Calculated properties

amorphous ZrB₂ with one Zr atom replaced by Nb (mean across local environments, one per site) was studied in r2SCAN meta-GGA (remark: not checked against measurements; a learned potential made the glass), where its substitution energy (against bulk Nb and bulk Zr) equals 0.45 eV.